According to mBEEF, Mn₂W₅ (C2/m) (remark: doubtful: it includes the strain energy of another functional's geometry) has an enthalpy of formation of 0.21 eV atom⁻¹.
According to PET-OMAD-S (machine-learned potential), Ag₂CdGeTe₄ (I4̄2m) (-4.5% uniaxial strain along [100], other dimensions held) has a strain energy Es of 11.71 meV/atom and a uniaxial stress σ (positive in tension) of -2.706 GPa.